Computed values

ordered Ga0.25Al0.75P [Pmm2, no. 25], biaxial ε∥ = -0.75% in (100) ∥ {110}_cubic by PBEsol => unit-cell parameter a 3.885 angstrom, unit-cell parameter b 7.673 angstrom, lattice constant c 5.415 angstrom
ordered Cd0.25Hg0.25Zn0.5S [P-42m, no. 111], neutral Cd-site vacancy, calculated in a cell of 32 atoms by WC (remark: doubtful: the moment doesn't fit the electron count, so bands are partly filled on this k-mesh) => net magnetic moment of the simulation cell (spin only) 0.904 μB, largest atomic spin magnetic moment 0.147 μB
Hf5Ru4Co [P4/mmm, no. 123] by PET-OMat-S (machine-learned potential) => formation energy from the elements -0.71 eV atom⁻¹
V5W2Cr [I4/mmm], (100) surface, 4.2 Å film by HSE06 => work function φ 4.77 eV
YRh2GaSi [P4/nmm, no. 129], neutral Ga interstitial, calculated in a cell of 30 atoms by r2SCAN => DOS within ~0.4 eV of EF 0.379 states/eV per atom
W2TiMoSi4 [Pmm2, no. 25] by r2SCAN => unit-cell parameter a 3.150 angstrom, unit-cell parameter b 7.372 angstrom, lattice constant c 10.18 angstrom
TiNb2Ge2(100) surface [P4/mbm, no. 127], 13.5 Å slab by r2SCAN => ⟨dNN⟩ 2.605 angstrom, extent of the slab's atomic coordinates along the surface normal 12.23 angstrom, separation of the closest pair of atoms 2.563 angstrom
RuCoNi2 [R-3m], (11-20) surface, 6.3 Å film by PBEsol => E_surf 2.72 J/m2
MgLaAg2(10-10) surface [P6_3/mmc, no. 194], 12.5 Å slab by r2SCAN => work function φ 3.02 eV
V2SnPt2Se10 [Cm], sheet, 2 layers by rVV10 => magnetization M 0.14 Bohr magnetons per atom
In2ZrSe3 [P21/m], S substituting for Se (3-fold site), 1 in 12 by B3PW91 => theoretical width of the largest electronic gap close to EF 0.689 eV, theoretical occupied-unoccupied gap 0.689 eV
Mg3Sc4Rh [P4/mmm], (110) surface, 4.6 Å film by r2SCAN => E_surf 1.13 J/m2
Fe15Ni [Pm-3m, no. 221], Cr-for-Fe substitution (site 4 of 4), 1 out of 30 by PET-OMat-S (machine-learned potential) => substitutional energy 0.12 eV
AlN [F-43m], Sb substituting for Al, 1 in 27 by BLYP+U => net magnetic moment of the simulation cell (spin only) 0.002 μB, largest atomic spin magnetic moment 0.000 μB
Fe3Ga [Pm-3n, no. 223], neutral Fe antisite on the Ga site, calculated in a cell of 32 atoms by r2SCAN+rVV10 => DOS within ~0.4 eV of EF 0.590 states/eV per atom, spin polarization P close to the Fermi level -37.40 %, net magnetic moment of the simulation cell (spin only) 63.31 μB, largest atomic spin magnetic moment 2.780 μB
RhPtPdSn [Pmmm, no. 47], neutral Sn-site vacancy, calculated in a cell of 32 atoms by HSE06 => DOS within ~0.4 eV of EF 0.668 states/eV per atom
FrCrSe2, (11-20) surface slab, roughly 8 angstroms thick, using the ordered phase's crystallographic axes, outermost francium atoms replaced by cesium by HISS => ionization potential (IP) 4.08 eV
Co2Pd6Ni(010) surface [Fmmm, no. 69], 11.1 Å slab by HSE06 => theoretical band gap 0.00 eV
HfNbMn2 [P4/mmm, no. 123] by PBEsol => bulk modulus B0 204 GPa
Rh2InSn(100) surface [I4/mmm, no. 139], 4.4 Å slab by PBEsol => work function φ 4.61 eV
ordered Si0.5Ge0.25Sn0.25(010) surface [Fmm2, no. 42], 19.4 Å film with H-terminated surfaces by EV93 => conduction band minimum below the vacuum level 3.43 eV
Ca2Rh2Sb(100) surface [C2/c, no. 15], 14.4 Å slab by r2SCAN+SOC (remark: doubtful: it includes the strain energy of another functional's geometry) => E_surf 1.19 J/m2
silicon (Si) [Ia-3, no. 206], substitutional Ir, 1 out of 64 by HSE06 => theoretical width of the largest electronic gap close to EF 0.324 eV, theoretical occupied-unoccupied gap 0.000 eV [measured: undoped Si (BC8, Ia-3): band gap = 0.03 eV (direct)]
AlB2-type yttrium disilicide(10-11) surface, 13.1 Å slab by MS-PBEl => work function φ 3.90 eV [measured: YSi2 (phase not stated): work function = 3 eV]
K2Ba2Hg2BiSb [P-4m2, no. 115] by HSE06 => average volume per atom 37.0 Å^3/atom
Pd6AlSn2(10-10) surface [P-62m, no. 189], 18.2 Å slab by HSE06 => work function φ 4.57 eV
PdSi3P4 [I-42m, no. 121], As-for-Si substitution (site 1 of 2), 1 out of 12 by TM => theoretical occupied-unoccupied gap 0.000 eV
FeCo4Ni3 [R3m], (11-20) surface, 6.1 Å film by GAM (remark: doubtful: it includes the strain energy of another functional's geometry) => E_surf 2.52 J/m2
Ti3Ni2Si3 [Cmcm, no. 63], neutral Ti-site vacancy (15-fold site), pure-element reservoirs, 48-atom supercell by SevenNet-0 (machine-learned potential) => ΔEf 2.61 eV
Ti3Nb3Si4 [Amm2, no. 38], neutral Si-site vacancy (site 3 of 3), calculated in a cell of 30 atoms by HSE06 => DOS within ~0.4 eV of EF 0.371 states/eV per atom
Au3Cd5 [C2/c, no. 15], Sn-for-Cd substitution (6-fold site), 1 out of 20 by r2SCAN (remark: doubtful) => substitutional energy 0.65 eV
Ti6PtSn [Pm-3], Zn substituting for Pt, 1 in 4 by r2SCAN => DOS within ~0.4 eV of EF 1.030 states/eV per atom